First-principles data

Calculations on a surface As atom (bonded to 2 Ga and As; 0.2 Å below the adsorbate-free surface's top heavy atom) beside reacted SiMe3(NMe2) (turned into C5H16NSi (with H from the slab, with no bond to the surface)) on GaAs(100)-(2×2), ending in As dimers with one H each (coverage 0.78 per nm²) with PBEsol ΔSCF on r2SCAN+rVV10 geometries (remark: its lab check passed, but had no case like this; other products may be lower) yield an EB(As 3d5/2) − EB(substrate As 3d5/2) of -0.23 eV.